MACE-MPA-0 (machine-learned potential) predicts that CaBi2ZrO6 in R-3 has a VRH shear modulus G of 45.50 GPa, a polycrystalline Young's modulus (Hill) of 116.2 GPa, an elastic stiffness constant C$_{11}$ of 161.8 GPa, an elastic stiffness constant C$_{12}$ of 77.36 GPa, an elastic stiffness constant C$_{13}$ of 40.41 GPa and an elastic stiffness constant C$_{33}$ of 146.6 GPa. SevenNet-l3i5 (machine-learned potential) predicts that Hf$_{3}$Nb$_{3}$Pd$_{2}$ in Immm, no. 71 has a VRH shear modulus G of 21.97 GPa, a polycrystalline Young's modulus (Hill) of 62.67 GPa, a highest Γ-point phonon frequency of the simulation cell of 163.6 cm⁻¹, a Poisson's ratio from the Hill-averaged bulk and shear moduli of 0.426, an isotropic aggregate V$_{P}$ of 3.887 km s⁻¹ and an aggregate shear-wave velocity V$_{S}$ of 1.393 km s⁻¹. MACE-MPA-0 (machine-learned potential) gives La$_{3}$P$_{2}$S in Immm, no. 71 a VRH shear modulus G of 44.95 GPa, a polycrystalline Young's modulus (Hill) of 112.5 GPa, a Poisson's ratio from the Hill-averaged bulk and shear moduli of 0.251, an isotropic aggregate V$_{P}$ of 5.082 km s⁻¹, an aggregate shear-wave velocity V$_{S}$ of 2.930 km s⁻¹ and a Debye temperature derived from elastic moduli of 322.9 K. PET-OMat-S (machine-learned potential) gives SrCr$_{2}$Sb$_{2}$ in P$\bar{3}$m1, no. 164 a VRH shear modulus G of 16.64 GPa, a polycrystalline Young's modulus (Hill) of 44.28 GPa, an elastic stiffness constant C$_{11}$ of 63.74 GPa, an elastic stiffness constant C$_{12}$ of 37.61 GPa, an elastic stiffness constant C$_{13}$ of 31.14 GPa and an elastic stiffness constant C$_{33}$ of 65.43 GPa. MACE-MPA-0 (machine-learned potential) gives La$_{2}$PtAl$_{3}$ in R$\bar{3}$m, no. 166 a VRH shear modulus G of 38.24 GPa, a polycrystalline Young's modulus (Hill) of 98.14 GPa, an elastic stiffness constant C$_{11}$ of 122.3 GPa, an elastic stiffness constant C$_{12}$ of 48.23 GPa, an elastic stiffness constant C$_{13}$ of 54.36 GPa and an elastic stiffness constant C$_{33}$ of 120.9 GPa. LDA predicts that distrontium germanide in Fm$\bar{3}$m, no. 225 has a VRH shear modulus G of 18.36 GPa, a polycrystalline Young's modulus (Hill) of 46.34 GPa, an elastic stiffness constant C$_{11}$ of 67.89 GPa, an elastic stiffness constant C$_{12}$ of 14.78 GPa and an elastic stiffness constant C$_{44}$ of 14.28 GPa. MACE-MPA-0 (machine-learned potential) predicts that Li$_{5}$Zn$_{4}$ in P$\bar{3}$m1, no. 164 has a VRH shear modulus G of 24.17 GPa, a polycrystalline Young's modulus (Hill) of 59.62 GPa, an elastic stiffness constant C$_{11}$ of 85.90 GPa, an elastic stiffness constant C$_{12}$ of 22.66 GPa, an elastic stiffness constant C$_{13}$ of 11.73 GPa and an elastic stiffness constant C$_{33}$ of 73.69 GPa. PET-OMat-S (machine-learned potential) predicts that ScNb2Si in P4/mmm (remark: doubtful: the cell is unstable against strain in DFT) has a VRH shear modulus G of 51.42 GPa, a polycrystalline Young's modulus (Hill) of 135.9 GPa, an elastic stiffness constant C$_{11}$ of 180.3 GPa, an elastic stiffness constant C$_{12}$ of 148.3 GPa, an elastic stiffness constant C$_{13}$ of 69.61 GPa and an elastic stiffness constant C$_{33}$ of 213.6 GPa. MACE-MPA-0 (machine-learned potential) gives TaNb$_{2}$Cr$_{2}$Mo in Cmmm, no. 65 a VRH shear modulus G of 80.95 GPa, a polycrystalline Young's modulus (Hill) of 218.3 GPa, a Poisson's ratio from the Hill-averaged bulk and shear moduli of 0.348, an isotropic aggregate V$_{P}$ of 5.877 km s⁻¹, an aggregate shear-wave velocity V$_{S}$ of 2.836 km s⁻¹ and a Debye temperature derived from elastic moduli of 379.9 K. PBEsol predicts that Sr2InTaO6 in C2/m has a VRH shear modulus G of 68.36 GPa, a polycrystalline Young's modulus (Hill) of 179.2 GPa, a Poisson's ratio from the Hill-averaged bulk and shear moduli of 0.310, an isotropic aggregate V$_{P}$ of 5.944 km s⁻¹ and an aggregate shear-wave velocity V$_{S}$ of 3.117 km s⁻¹. PBEsol predicts that Ba3As2Bi in P-62m has a VRH shear modulus G of 14.36 GPa, a polycrystalline Young's modulus (Hill) of 37.68 GPa, an elastic stiffness constant C$_{11}$ of 52.57 GPa, an elastic stiffness constant C$_{12}$ of 29.86 GPa, an elastic stiffness constant C$_{13}$ of 21.34 GPa and an elastic stiffness constant C$_{33}$ of 51.57 GPa. SevenNet-l3i5 (machine-learned potential) gives Sr2OBrI in C2/m a VRH shear modulus G of 5.45 GPa, a polycrystalline Young's modulus (Hill) of 14.80 GPa, a Poisson's ratio from the Hill-averaged bulk and shear moduli of 0.357, an isotropic aggregate V$_{P}$ of 2.523 km s⁻¹, an aggregate shear-wave velocity V$_{S}$ of 1.190 km s⁻¹ and a Debye temperature derived from elastic moduli of 122.7 K. PET-OMAD-S (machine-learned potential) predicts that C$_{3}$Si$_{5}$Ge$_{8}$ in R3m, no. 160 has a VRH shear modulus G of 55.60 GPa, a polycrystalline Young's modulus (Hill) of 139.5 GPa, an elastic stiffness constant C$_{11}$ of 162.6 GPa, an elastic stiffness constant C$_{12}$ of 49.86 GPa, an elastic stiffness constant C$_{13}$ of 54.73 GPa and an elastic stiffness constant C$_{33}$ of 215.4 GPa. PET-OMat-S (machine-learned potential) predicts that Mo$_{2}$BSi in P6$_{3}$/mmc, no. 194 has a VRH shear modulus G of 131.2 GPa, a polycrystalline Young's modulus (Hill) of 328.6 GPa, an elastic stiffness constant C$_{11}$ of 338.4 GPa, an elastic stiffness constant C$_{12}$ of 131.6 GPa, an elastic stiffness constant C$_{13}$ of 168.1 GPa and an elastic stiffness constant C$_{33}$ of 387.6 GPa. r²SCAN gives K3Na3O2S in Cm a VRH shear modulus G of 10.26 GPa, a polycrystalline Young's modulus (Hill) of 26.56 GPa, a highest Γ-point phonon frequency of the simulation cell of 370.0 cm⁻¹, an excess enthalpy over a mechanical mixture of P$\bar{3}$1m K$_{6}$O$_{2}$S and P$\bar{3}$1m Na$_{6}$O$_{2}$S of -8.306 meV/atom, a Poisson's ratio from the Hill-averaged bulk and shear moduli of 0.294 and an isotropic aggregate V$_{P}$ of 4.295 km s⁻¹. PET-MAD-S 1.6 (machine-learned potential) gives LiCuHgPbTe$_{4}$ in I$\bar{4}$, no. 82 a VRH shear modulus G of 9.79 GPa, a polycrystalline Young's modulus (Hill) of 26.75 GPa, a highest Γ-point phonon frequency of the simulation cell of 340.3 cm⁻¹, an excess enthalpy over a mechanical mixture of I$\bar{4}$2m Cu$_{2}$HgPbTe$_{4}$ and I$\bar{4}$2m Li$_{2}$HgPbTe$_{4}$ of -4.564 meV/atom, a Poisson's ratio from the Hill-averaged bulk and shear moduli of 0.366 and an isotropic aggregate V$_{P}$ of 2.712 km s⁻¹.